Relaxed structures from a DFT study of these cases:
- a 2-atom Zn cluster on bare RuO2(110)
- a single Zn adatom on bare RuO2(110)
- a 3-atom Zn cluster on bare RuO2(110)
- a 4-atom Zn cluster on bare RuO2(110)
- a 5-atom Zn cluster on bare RuO2(110)
- a 6-atom Zn cluster on bare RuO2(110)

They can include metastable forms and reference structures, such as a clean host or a free molecule. Learned potentials proposed many of the starting structures, and made any amorphous part.

A slab (O72Ru36Zn, net moment 2.5 μB), relaxed in PBEsol with the first 36 atoms held:
109
Lattice="11.253 0 0 -4.1649 10.4539 0 0 0 27.3" pbc="T T F"
O 0 0 2
O 8.684 1.742 2
O 6.114 3.484 2
O 3.544 5.227 2
O 0.975 6.969 2
O -1.595 8.711 2
O 2.367 0.725 3.229
Ru 4.342 0.871 3.229
Ru 9.968 0.871 3.229
O 6.316 1.017 3.229
O -0.202 2.467 3.229
Ru 1.772 2.613 3.229
Ru 7.399 2.613 3.229
O 3.747 2.759 3.229
O 8.481 4.21 3.229
Ru -0.797 4.356 3.229
Ru 4.829 4.356 3.229
O 1.177 4.502 3.229
O 5.912 5.952 3.229
Ru 2.259 6.098 3.229
Ru 7.886 6.098 3.229
O -1.393 6.244 3.229
O 3.342 7.694 3.229
Ru -0.31 7.84 3.229
Ru 5.316 7.84 3.229
O 7.291 7.986 3.229
O 0.772 9.437 3.229
Ru -2.88 9.582 3.229
Ru 2.747 9.582 3.229
O 4.721 9.728 3.229
O 0 0 4.457
O 8.684 1.742 4.457
O 6.114 3.484 4.457
O 3.544 5.227 4.457
O 0.975 6.969 4.457
O -1.595 8.711 4.457
O 4.339 0.868 5.11
O 1.769 2.609 5.108
O -0.799 4.353 5.109
O 7.884 6.094 5.108
O 5.315 7.837 5.11
O 2.742 9.575 5.109
Ru 3.055 1.74 6.313
Ru 0.485 3.481 6.315
Ru 9.168 5.224 6.315
Ru 6.6 6.967 6.313
Ru 4.019 8.713 6.32
Ru 1.468 10.443 6.32
O 1.968 0.132 6.38
O 6.716 1.601 6.371
Ru 8.681 1.739 6.405
O -0.604 1.876 6.377
O 4.143 3.346 6.371
Ru 6.112 3.48 6.394
O 8.081 3.617 6.377
O 1.573 5.086 6.37
Ru 3.54 5.224 6.401
O 5.508 5.361 6.38
O -0.996 6.828 6.37
Ru 0.973 6.966 6.39
O 2.941 7.104 6.378
O 7.689 8.571 6.37
Ru -1.596 8.706 6.401
O 0.373 8.845 6.378
O 5.116 10.315 6.372
Ru 7.085 10.451 6.394
O 4.346 0.872 7.522
O 1.772 2.616 7.533
O -0.8 4.352 7.532
O 7.889 6.099 7.533
O 5.315 7.844 7.522
O 2.761 9.604 7.545
O 8.677 1.732 8.329
O 6.114 3.471 8.317
O 3.544 5.205 8.331
O 0.972 6.965 8.311
O -1.615 8.703 8.331
O 7.076 10.449 8.317
Ru 4.337 0.873 9.385
Ru 1.768 2.619 9.398
Ru -0.804 4.346 9.393
Ru 7.892 6.096 9.398
Ru 5.32 7.837 9.385
O 2.382 0.755 9.535
O 5.934 5.977 9.535
O 3.364 7.699 9.523
O 0.769 9.459 9.523
Ru 2.756 9.597 9.497
Ru 9.978 0.854 9.624
O 6.286 0.995 9.598
O -0.185 2.488 9.553
Ru 7.379 2.616 9.624
O 3.729 2.734 9.552
O 8.494 4.233 9.553
Ru 4.84 4.35 9.612
O 1.147 4.488 9.555
Ru 2.244 6.102 9.594
O -1.394 6.211 9.554
Ru -0.301 7.828 9.594
O 7.273 7.961 9.552
Ru -2.889 9.591 9.612
O 4.712 9.692 9.597
O 0.019 0.013 10.743
O 8.678 1.733 10.66
O 6.118 3.507 10.742
O 3.543 5.231 10.652
O -1.591 8.712 10.652
O 1.007 7.016 10.9
Zn 2.015 8.503 11.629

A slab (O72Ru36Zn, net moment 4.5 μB), relaxed in PBEsol with the first 36 atoms held:
109
Lattice="11.253 0 0 -4.1649 10.4539 0 0 0 27.3" pbc="T T F"
O 0 0 2
O 8.684 1.742 2
O 6.114 3.484 2
O 3.544 5.227 2
O 0.975 6.969 2
O -1.595 8.711 2
O 2.367 0.725 3.229
Ru 4.342 0.871 3.229
Ru 9.968 0.871 3.229
O 6.316 1.017 3.229
O -0.202 2.467 3.229
Ru 1.772 2.613 3.229
Ru 7.399 2.613 3.229
O 3.747 2.759 3.229
O 8.481 4.21 3.229
Ru -0.797 4.356 3.229
Ru 4.829 4.356 3.229
O 1.177 4.502 3.229
O 5.912 5.952 3.229
Ru 2.259 6.098 3.229
Ru 7.886 6.098 3.229
O -1.393 6.244 3.229
O 3.342 7.694 3.229
Ru -0.31 7.84 3.229
Ru 5.316 7.84 3.229
O 7.291 7.986 3.229
O 0.772 9.437 3.229
Ru -2.88 9.582 3.229
Ru 2.747 9.582 3.229
O 4.721 9.728 3.229
O 0 0 4.457
O 8.684 1.742 4.457
O 6.114 3.484 4.457
O 3.544 5.227 4.457
O 0.975 6.969 4.457
O -1.595 8.711 4.457
O 4.339 0.869 5.109
O 1.769 2.608 5.108
O -0.801 4.351 5.108
O 7.882 6.093 5.108
O 5.316 7.837 5.109
O 2.742 9.576 5.108
Ru 3.055 1.74 6.313
Ru 0.485 3.48 6.313
Ru 9.168 5.223 6.313
Ru 6.6 6.966 6.313
Ru 4.019 8.714 6.318
Ru 1.469 10.443 6.318
O 1.969 0.13 6.38
O 6.716 1.602 6.37
Ru 8.681 1.739 6.408
O -0.604 1.874 6.377
O 4.141 3.347 6.37
Ru 6.111 3.48 6.397
O 8.079 3.616 6.376
O 1.572 5.086 6.366
Ru 3.538 5.225 6.404
O 5.506 5.361 6.38
O -0.995 6.827 6.366
Ru 0.973 6.966 6.39
O 2.94 7.105 6.374
O 7.691 8.57 6.371
Ru -1.595 8.705 6.404
O 0.374 8.845 6.375
O 5.117 10.316 6.37
Ru 7.086 10.449 6.397
O 4.346 0.872 7.52
O 1.771 2.616 7.531
O -0.801 4.351 7.529
O 7.889 6.098 7.531
O 5.315 7.844 7.52
O 2.763 9.607 7.542
O 8.677 1.732 8.328
O 6.112 3.47 8.318
O 3.541 5.205 8.332
O 0.971 6.964 8.308
O -1.614 8.7 8.332
O 7.075 10.446 8.318
Ru 4.337 0.872 9.384
Ru 1.767 2.618 9.397
Ru -0.805 4.345 9.39
Ru 7.892 6.094 9.397
Ru 5.319 7.836 9.384
O 2.382 0.755 9.532
O 5.934 5.977 9.532
O 3.363 7.698 9.519
O 0.768 9.458 9.519
Ru 2.755 9.595 9.494
Ru 9.978 0.852 9.625
O 6.285 0.994 9.596
O -0.186 2.486 9.553
Ru 7.377 2.615 9.625
O 3.728 2.733 9.551
O 8.493 4.231 9.553
Ru 4.836 4.353 9.613
O 1.145 4.487 9.552
Ru 2.237 6.106 9.595
O -1.394 6.209 9.552
Ru -0.294 7.823 9.595
O 7.273 7.959 9.551
Ru -2.885 9.587 9.613
O 4.712 9.691 9.596
O 3.537 5.232 10.647
O -1.587 8.707 10.647
O 0.02 0.009 10.737
O 8.675 1.729 10.653
O 6.115 3.506 10.737
O 1.008 7.018 10.91
Zn 2.021 8.511 11.635

A slab (O72Ru36Zn, net moment 9.5 μB), relaxed in r2SCAN+rVV10 with the first 36 atoms held:
109
Lattice="11.253 0 0 -4.1649 10.4539 0 0 0 27.3" pbc="T T F"
O 0 0 2
O 8.684 1.742 2
O 6.114 3.484 2
O 3.544 5.227 2
O 0.975 6.969 2
O -1.595 8.711 2
O 2.367 0.725 3.229
Ru 4.342 0.871 3.229
Ru 9.968 0.871 3.229
O 6.316 1.017 3.229
O -0.202 2.467 3.229
Ru 1.772 2.613 3.229
Ru 7.399 2.613 3.229
O 3.747 2.759 3.229
O 8.481 4.21 3.229
Ru -0.797 4.356 3.229
Ru 4.829 4.356 3.229
O 1.177 4.502 3.229
O 5.912 5.952 3.229
Ru 2.259 6.098 3.229
Ru 7.886 6.098 3.229
O -1.393 6.244 3.229
O 3.342 7.694 3.229
Ru -0.31 7.84 3.229
Ru 5.316 7.84 3.229
O 7.291 7.986 3.229
O 0.772 9.437 3.229
Ru -2.88 9.582 3.229
Ru 2.747 9.582 3.229
O 4.721 9.728 3.229
O 0 0 4.457
O 8.684 1.742 4.457
O 6.114 3.484 4.457
O 3.544 5.227 4.457
O 0.975 6.969 4.457
O -1.595 8.711 4.457
O 4.34 0.869 5.101
O 1.77 2.611 5.1
O -0.798 4.355 5.1
O 7.885 6.095 5.1
O 5.315 7.838 5.101
O 2.74 9.573 5.1
Ru 3.057 1.741 6.322
Ru 0.487 3.483 6.325
Ru -2.083 5.226 6.326
Ru 6.6 6.969 6.323
Ru 4.015 8.711 6.332
Ru 1.468 10.438 6.332
Ru 11.246 -0.001 6.417
O 1.97 0.146 6.384
O 6.709 1.589 6.37
Ru 8.681 1.738 6.421
O -0.598 1.888 6.38
O 4.142 3.335 6.375
Ru 6.116 3.478 6.416
O 8.089 3.627 6.38
O 1.57 5.076 6.38
Ru 3.546 5.221 6.418
O 5.52 5.368 6.385
O -1.004 6.822 6.379
Ru 0.972 6.965 6.421
O 2.947 7.11 6.387
O 7.68 8.566 6.375
Ru -1.601 8.711 6.418
O 0.376 8.854 6.388
O 5.108 10.305 6.37
O 4.351 0.877 7.554
O 1.774 2.617 7.565
O -0.797 4.355 7.566
O 7.889 6.1 7.565
O 5.319 7.85 7.554
O 2.76 9.602 7.578
O 11.231 0 8.344
O 6.122 3.464 8.344
O 3.553 5.203 8.348
O 0.965 6.954 8.339
O -1.62 8.71 8.348
O 8.675 1.729 8.351
Ru 4.337 0.871 9.405
Ru 1.772 2.617 9.417
Ru -0.799 4.353 9.418
Ru 7.89 6.099 9.417
Ru 5.318 7.836 9.405
Ru 2.757 9.597 9.533
O 2.376 0.75 9.595
O -0.19 2.491 9.617
O 3.738 2.738 9.623
O 8.499 4.229 9.617
O 1.162 4.493 9.612
O 5.932 5.969 9.595
Ru 2.265 6.083 9.611
O -1.395 6.227 9.613
O 3.365 7.685 9.558
Ru -0.326 7.84 9.611
O 7.274 7.97 9.622
O 0.755 9.454 9.558
Ru 9.963 0.87 9.684
O 6.297 0.999 9.672
Ru 7.4 2.608 9.683
Ru 4.848 4.344 9.665
Ru -2.898 9.596 9.665
O 4.712 9.704 9.672
O 3.571 5.222 10.745
O -1.609 8.734 10.745
O -0.002 0.028 10.8
O 8.685 1.744 10.809
O 6.141 3.493 10.8
O 1.006 7.015 10.884
Zn 1.999 8.48 11.65

A slab (O72Ru36Zn, net moment 6.3 μB), relaxed in RPBE with the first 36 atoms held:
109
Lattice="11.253 0 0 -4.1649 10.4539 0 0 0 27.3" pbc="T T F"
O 0 0 2
O 8.684 1.742 2
O 6.114 3.484 2
O 3.544 5.227 2
O 0.975 6.969 2
O -1.595 8.711 2
O 2.367 0.725 3.229
Ru 4.342 0.871 3.229
Ru 9.968 0.871 3.229
O 6.316 1.017 3.229
O -0.202 2.467 3.229
Ru 1.772 2.613 3.229
Ru 7.399 2.613 3.229
O 3.747 2.759 3.229
O 8.481 4.21 3.229
Ru -0.797 4.356 3.229
Ru 4.829 4.356 3.229
O 1.177 4.502 3.229
O 5.912 5.952 3.229
Ru 2.259 6.098 3.229
Ru 7.886 6.098 3.229
O -1.393 6.244 3.229
O 3.342 7.694 3.229
Ru -0.31 7.84 3.229
Ru 5.316 7.84 3.229
O 7.291 7.986 3.229
O 0.772 9.437 3.229
Ru -2.88 9.582 3.229
Ru 2.747 9.582 3.229
O 4.721 9.728 3.229
O 0 0 4.457
O 8.684 1.742 4.457
O 6.114 3.484 4.457
O 3.544 5.227 4.457
O 0.975 6.969 4.457
O -1.595 8.711 4.457
O 4.339 0.868 5.148
O 1.769 2.606 5.145
O -0.802 4.348 5.144
O 7.88 6.092 5.145
O 5.315 7.837 5.148
O 2.744 9.579 5.145
O 6.712 1.599 6.439
Ru 3.056 1.739 6.389
O 4.139 3.345 6.441
Ru 0.485 3.478 6.388
O 1.569 5.08 6.429
Ru 9.166 5.222 6.388
O -1 6.822 6.429
Ru 6.599 6.966 6.389
O 2.944 7.109 6.441
O 7.69 8.567 6.441
Ru 4.018 8.716 6.397
O 0.376 8.85 6.441
O 5.116 10.311 6.439
Ru 1.472 10.443 6.396
O 1.97 0.131 6.455
Ru 8.681 1.738 6.485
O -0.601 1.876 6.45
Ru 6.11 3.48 6.478
O 8.08 3.62 6.45
Ru 3.536 5.225 6.483
O 5.507 5.363 6.455
Ru 0.972 6.965 6.453
Ru -1.593 8.703 6.483
Ru 7.086 10.448 6.478
O 4.348 0.871 7.642
O 5.314 7.846 7.642
O 1.77 2.618 7.655
O -0.801 4.35 7.65
O 7.891 6.098 7.655
O 2.763 9.607 7.665
O 6.099 3.469 8.447
O 0.967 6.958 8.408
O 7.08 10.434 8.447
O 8.671 1.723 8.451
O 3.526 5.206 8.455
O -1.607 8.686 8.455
Ru 4.335 0.865 9.535
Ru -0.81 4.337 9.536
Ru 5.313 7.831 9.535
Ru 1.758 2.613 9.552
Ru 7.891 6.085 9.552
O 2.38 0.745 9.697
O -0.196 2.475 9.723
O 3.72 2.731 9.731
O 8.486 4.218 9.724
O 1.135 4.487 9.745
O 5.925 5.971 9.697
O -1.39 6.199 9.745
O 3.353 7.695 9.685
O 7.275 7.95 9.731
O 0.768 9.447 9.685
Ru 2.743 9.576 9.668
Ru 9.961 0.851 9.807
O 6.282 0.99 9.777
Ru 7.383 2.599 9.807
Ru 4.814 4.358 9.781
Ru 2.206 6.128 9.781
Ru -0.262 7.801 9.781
Ru -2.872 9.569 9.781
O 4.709 9.687 9.777
O 0.02 0.001 10.919
O 8.675 1.73 10.925
O 6.108 3.503 10.919
O 3.516 5.243 10.861
O -1.569 8.691 10.861
O 1.013 7.025 11.163
Zn 2.064 8.575 11.991

A slab (O72Ru36Zn2, net moment 3.8 μB), relaxed in PBEsol with the first 36 atoms held:
110
Lattice="11.253 0 0 -4.1649 10.4539 0 0 0 27.3" pbc="T T F"
O 0 0 2
O 8.684 1.742 2
O 6.114 3.484 2
O 3.544 5.227 2
O 0.975 6.969 2
O -1.595 8.711 2
O 2.367 0.725 3.229
Ru 4.342 0.871 3.229
Ru 9.968 0.871 3.229
O 6.316 1.017 3.229
O -0.202 2.467 3.229
Ru 1.772 2.613 3.229
Ru 7.399 2.613 3.229
O 3.747 2.759 3.229
O 8.481 4.21 3.229
Ru -0.797 4.356 3.229
Ru 4.829 4.356 3.229
O 1.177 4.502 3.229
O 5.912 5.952 3.229
Ru 2.259 6.098 3.229
Ru 7.886 6.098 3.229
O -1.393 6.244 3.229
O 3.342 7.694 3.229
Ru -0.31 7.84 3.229
Ru 5.316 7.84 3.229
O 7.291 7.986 3.229
O 0.772 9.437 3.229
Ru -2.88 9.582 3.229
Ru 2.747 9.582 3.229
O 4.721 9.728 3.229
O 0 0 4.457
O 8.684 1.742 4.457
O 6.114 3.484 4.457
O 3.544 5.227 4.457
O 0.975 6.969 4.457
O -1.595 8.711 4.457
O 4.342 0.871 5.103
O 1.765 2.618 5.106
O -0.8 4.357 5.109
O 7.886 6.098 5.109
O 5.318 7.838 5.109
O 2.754 9.577 5.106
Ru 5.625 0 6.305
Ru 3.058 1.741 6.305
Ru 0.481 3.488 6.314
Ru -2.083 5.227 6.317
Ru 6.602 6.968 6.317
Ru 4.037 8.707 6.314
O 1.97 0.138 6.367
O 6.714 1.603 6.367
Ru 8.681 1.745 6.404
O -0.603 1.876 6.384
O 4.144 3.345 6.367
Ru 6.113 3.483 6.394
O 8.082 3.624 6.372
O 1.578 5.092 6.384
Ru 3.549 5.225 6.404
O 5.515 5.364 6.372
O -0.997 6.831 6.372
Ru 0.97 6.97 6.404
O 2.941 7.103 6.384
O 7.69 8.571 6.371
Ru -1.594 8.712 6.394
O 0.374 8.85 6.367
O 5.121 10.319 6.384
Ru -4.162 10.45 6.404
O 4.342 0.871 7.511
O 1.769 2.615 7.509
O -0.806 4.361 7.54
O 7.886 6.098 7.536
O 5.324 7.834 7.54
O 2.75 9.58 7.509
O 8.69 1.757 8.338
O 6.112 3.481 8.313
O 3.556 5.238 8.338
O 0.963 6.956 8.338
O -1.593 8.714 8.313
O 7.081 10.438 8.338
Ru 4.341 0.87 9.423
Ru 1.752 2.626 9.369
Ru -0.821 4.37 9.414
Ru 7.886 6.097 9.397
Ru 5.339 7.824 9.414
Ru 2.766 9.569 9.369
O 2.351 0.756 9.51
O 6.332 0.985 9.51
O -0.197 2.506 9.544
O 3.711 2.761 9.51
O 1.142 4.481 9.544
O 3.376 7.714 9.544
O 0.807 9.433 9.51
O 4.715 9.688 9.544
Ru 9.968 0.87 9.599
Ru 7.372 2.624 9.614
O 8.471 4.235 9.579
Ru 4.849 4.335 9.614
O 5.939 5.952 9.579
Ru 2.259 6.097 9.599
O -1.421 6.242 9.579
Ru -0.331 7.859 9.614
O 7.3 7.959 9.579
Ru -2.854 9.57 9.614
O 0.012 0.001 10.669
O 8.671 1.739 10.669
O 3.546 5.214 10.669
O 0.972 6.98 10.669
O 6.031 3.362 11.001
O -1.514 8.831 11.001
Zn 5.042 1.903 11.606
Zn -0.524 10.29 11.606

A slab (O72Ru36Zn2, net moment 5.6 μB), relaxed in PBEsol with the first 36 atoms held:
110
Lattice="11.253 0 0 -4.1649 10.4539 0 0 0 27.3" pbc="T T F"
O 0 0 2
O 8.684 1.742 2
O 6.114 3.484 2
O 3.544 5.227 2
O 0.975 6.969 2
O -1.595 8.711 2
O 2.367 0.725 3.229
Ru 4.342 0.871 3.229
Ru 9.968 0.871 3.229
O 6.316 1.017 3.229
O -0.202 2.467 3.229
Ru 1.772 2.613 3.229
Ru 7.399 2.613 3.229
O 3.747 2.759 3.229
O 8.481 4.21 3.229
Ru -0.797 4.356 3.229
Ru 4.829 4.356 3.229
O 1.177 4.502 3.229
O 5.912 5.952 3.229
Ru 2.259 6.098 3.229
Ru 7.886 6.098 3.229
O -1.393 6.244 3.229
O 3.342 7.694 3.229
Ru -0.31 7.84 3.229
Ru 5.316 7.84 3.229
O 7.291 7.986 3.229
O 0.772 9.437 3.229
Ru -2.88 9.582 3.229
Ru 2.747 9.582 3.229
O 4.721 9.728 3.229
O 0 0 4.457
O 8.684 1.742 4.457
O 6.114 3.484 4.457
O 3.544 5.227 4.457
O 0.975 6.969 4.457
O -1.595 8.711 4.457
O 4.343 0.871 5.108
O 1.772 2.615 5.108
O -0.797 4.356 5.108
O 7.887 6.097 5.108
O 5.315 7.84 5.108
O 2.747 9.582 5.108
Ru 5.629 0.001 6.315
Ru 3.057 1.742 6.312
Ru 0.488 3.487 6.315
Ru -2.082 5.224 6.315
Ru 6.602 6.97 6.312
Ru 4.029 8.71 6.315
Ru 11.25 0.002 6.394
O 1.968 0.137 6.376
O 6.718 1.606 6.381
Ru 8.687 1.74 6.408
O -0.601 1.88 6.37
O 4.146 3.348 6.373
Ru 6.114 3.485 6.401
O 8.083 3.619 6.381
O 1.576 5.092 6.381
Ru 3.545 5.227 6.401
O 5.513 5.364 6.373
O -0.994 6.831 6.37
Ru 0.972 6.971 6.408
O 2.941 7.106 6.381
O 7.69 8.575 6.376
Ru -1.592 8.71 6.395
O 0.375 8.849 6.37
O 5.119 10.316 6.37
O 4.341 0.869 7.527
O 1.771 2.612 7.527
O -0.797 4.356 7.534
O 7.888 6.099 7.527
O 5.317 7.842 7.527
O 2.747 9.583 7.534
O 11.226 0.019 8.309
O 8.69 1.739 8.35
O 6.114 3.485 8.324
O 3.545 5.227 8.324
O 0.969 6.973 8.349
O -1.567 8.694 8.31
Ru 4.342 0.871 9.393
Ru 1.772 2.614 9.393
Ru -0.797 4.357 9.403
Ru 7.887 6.099 9.392
Ru 5.317 7.842 9.393
Ru 2.748 9.583 9.403
O 2.376 0.738 9.5
O 7.283 7.974 9.497
Ru -2.88 9.583 9.482
Ru 9.959 0.879 9.621
O 6.298 0.992 9.557
O -0.186 2.487 9.562
Ru 7.389 2.621 9.62
O 3.728 2.732 9.556
O 8.498 4.238 9.558
Ru 4.83 4.356 9.627
O 1.161 4.475 9.557
O 5.931 5.981 9.556
Ru 2.27 6.092 9.62
O -1.408 6.226 9.561
O 3.362 7.721 9.558
Ru -0.298 7.834 9.621
O 0.784 9.459 9.561
O 4.711 9.708 9.561
O 8.674 1.749 10.694
O 6.109 3.488 10.724
O 3.55 5.224 10.724
O 0.985 6.963 10.694
O -1.668 8.76 10.831
O -4.092 10.404 10.833
Zn -2.868 9.6 12.068
Zn -2.806 9.626 14.487

A slab (O72Ru36Zn2, net moment 9.2 μB), relaxed in r2SCAN+rVV10 with the first 36 atoms held:
110
Lattice="11.253 0 0 -4.1649 10.4539 0 0 0 27.3" pbc="T T F"
O 0 0 2
O 8.684 1.742 2
O 6.114 3.484 2
O 3.544 5.227 2
O 0.975 6.969 2
O -1.595 8.711 2
O 2.367 0.725 3.229
Ru 4.342 0.871 3.229
Ru 9.968 0.871 3.229
O 6.316 1.017 3.229
O -0.202 2.467 3.229
Ru 1.772 2.613 3.229
Ru 7.399 2.613 3.229
O 3.747 2.759 3.229
O 8.481 4.21 3.229
Ru -0.797 4.356 3.229
Ru 4.829 4.356 3.229
O 1.177 4.502 3.229
O 5.912 5.952 3.229
Ru 2.259 6.098 3.229
Ru 7.886 6.098 3.229
O -1.393 6.244 3.229
O 3.342 7.694 3.229
Ru -0.31 7.84 3.229
Ru 5.316 7.84 3.229
O 7.291 7.986 3.229
O 0.772 9.437 3.229
Ru -2.88 9.582 3.229
Ru 2.747 9.582 3.229
O 4.721 9.728 3.229
O 0 0 4.457
O 8.684 1.742 4.457
O 6.114 3.484 4.457
O 3.544 5.227 4.457
O 0.975 6.969 4.457
O -1.595 8.711 4.457
O 4.342 0.871 5.097
O 1.766 2.617 5.101
O -0.801 4.359 5.102
O 7.886 6.098 5.103
O 5.32 7.837 5.102
O 2.753 9.578 5.101
Ru 5.624 0.002 6.317
Ru 3.06 1.74 6.317
Ru 0.482 3.488 6.323
Ru -2.084 5.228 6.331
Ru 6.603 6.968 6.331
Ru 4.037 8.708 6.323
O 1.974 0.145 6.379
O 6.709 1.597 6.379
Ru 8.683 1.743 6.419
O -0.595 1.888 6.383
O 4.14 3.339 6.379
Ru 6.113 3.483 6.428
O 8.088 3.631 6.385
O 1.57 5.081 6.383
Ru 3.545 5.226 6.419
O 5.519 5.372 6.385
O -1 6.823 6.385
Ru 0.974 6.969 6.419
O 2.949 7.114 6.383
O 7.684 8.565 6.385
Ru -1.594 8.712 6.428
O 0.379 8.857 6.379
O 5.114 10.308 6.383
Ru -4.164 10.453 6.419
O 4.342 0.871 7.526
O 1.768 2.616 7.543
O 2.751 9.58 7.543
O -0.803 4.359 7.577
O 7.886 6.098 7.573
O 5.322 7.836 7.577
O 8.698 1.749 8.352
O 6.116 3.487 8.355
O 3.546 5.243 8.352
O 0.973 6.953 8.352
O -1.597 8.709 8.355
O 7.074 10.446 8.352
Ru 4.342 0.871 9.422
Ru 1.747 2.631 9.393
Ru -0.812 4.365 9.433
Ru 7.886 6.098 9.425
Ru 5.331 7.83 9.433
Ru 2.772 9.565 9.393
O 2.345 0.755 9.538
O 6.339 0.987 9.538
O 3.711 2.769 9.538
O 0.808 9.426 9.538
O -0.202 2.496 9.627
Ru 7.413 2.6 9.622
O 8.472 4.224 9.639
Ru 4.811 4.364 9.622
O 1.151 4.491 9.627
O 5.928 5.949 9.64
O -1.409 6.247 9.64
O 3.368 7.705 9.627
Ru -0.292 7.832 9.622
O 7.3 7.972 9.64
Ru -2.894 9.596 9.622
O 4.721 9.7 9.627
Ru 9.969 0.871 9.7
Ru 2.259 6.098 9.7
O -0.01 0.029 10.803
O 8.694 1.713 10.803
O 3.513 5.225 10.803
O 1.006 6.971 10.803
O 6.016 3.34 10.944
O -1.496 8.857 10.944
Zn 5.044 1.907 11.62
Zn -0.525 10.289 11.62

A slab (O72Ru36Zn2, net moment 4.7 μB), relaxed in RPBE with the first 36 atoms held:
110
Lattice="11.253 0 0 -4.1649 10.4539 0 0 0 27.3" pbc="T T F"
O 0 0 2
O 8.684 1.742 2
O 6.114 3.484 2
O 3.544 5.227 2
O 0.975 6.969 2
O -1.595 8.711 2
O 2.367 0.725 3.229
Ru 4.342 0.871 3.229
Ru 9.968 0.871 3.229
O 6.316 1.017 3.229
O -0.202 2.467 3.229
Ru 1.772 2.613 3.229
Ru 7.399 2.613 3.229
O 3.747 2.759 3.229
O 8.481 4.21 3.229
Ru -0.797 4.356 3.229
Ru 4.829 4.356 3.229
O 1.177 4.502 3.229
O 5.912 5.952 3.229
Ru 2.259 6.098 3.229
Ru 7.886 6.098 3.229
O -1.393 6.244 3.229
O 3.342 7.694 3.229
Ru -0.31 7.84 3.229
Ru 5.316 7.84 3.229
O 7.291 7.986 3.229
O 0.772 9.437 3.229
Ru -2.88 9.582 3.229
Ru 2.747 9.582 3.229
O 4.721 9.728 3.229
O 0 0 4.457
O 8.684 1.742 4.457
O 6.114 3.484 4.457
O 3.544 5.227 4.457
O 0.975 6.969 4.457
O -1.595 8.711 4.457
O 4.342 0.871 5.142
O 1.766 2.617 5.144
O -0.799 4.356 5.147
O 7.886 6.098 5.146
O 5.318 7.839 5.147
O 2.753 9.578 5.144
Ru 5.625 0.001 6.384
O 1.972 0.142 6.436
O 6.712 1.599 6.436
Ru 3.059 1.741 6.384
O 4.141 3.342 6.435
Ru 0.482 3.488 6.392
O 8.085 3.627 6.439
Ru -2.082 5.227 6.392
O 5.517 5.368 6.439
O -0.998 6.828 6.439
Ru 6.601 6.969 6.392
O 7.687 8.569 6.439
Ru 4.037 8.707 6.392
O 0.377 8.853 6.436
Ru 8.681 1.746 6.482
O -0.601 1.879 6.457
Ru 6.113 3.483 6.461
O 1.576 5.09 6.457
Ru 3.549 5.225 6.482
Ru 0.97 6.971 6.482
O 2.943 7.106 6.457
Ru -1.594 8.712 6.461
O 5.12 10.317 6.457
Ru -4.161 10.45 6.482
O 4.342 0.871 7.64
O 1.769 2.616 7.632
O 2.75 9.58 7.632
O -0.807 4.362 7.665
O 7.886 6.098 7.659
O 5.326 7.833 7.665
O 6.113 3.483 8.422
O -1.594 8.713 8.422
O 8.684 1.759 8.462
O 3.56 5.234 8.462
O 0.959 6.962 8.462
O 7.088 10.436 8.462
Ru 1.753 2.626 9.522
Ru 7.886 6.098 9.546
Ru 2.766 9.57 9.522
Ru 4.342 0.871 9.583
Ru -0.823 4.373 9.571
Ru 5.342 7.823 9.571
O 2.359 0.754 9.687
O 6.325 0.987 9.688
O -0.2 2.504 9.716
O 3.716 2.756 9.688
O 1.144 4.486 9.716
O 3.375 7.71 9.716
O 0.803 9.439 9.687
O 4.719 9.692 9.716
Ru 9.968 0.871 9.767
Ru 7.353 2.632 9.794
O 8.465 4.237 9.765
Ru 4.863 4.32 9.794
O 5.942 5.947 9.765
Ru 2.26 6.098 9.767
O -1.424 6.248 9.766
Ru -0.344 7.875 9.794
O 7.307 7.959 9.766
Ru -2.834 9.564 9.794
O 8.661 1.743 10.875
O 3.553 5.206 10.874
O 0.965 6.99 10.875
O -4.142 10.453 10.874
O 6.037 3.371 11.257
O -1.518 8.824 11.257
Zn 5.044 1.907 11.94
Zn -0.525 10.289 11.941
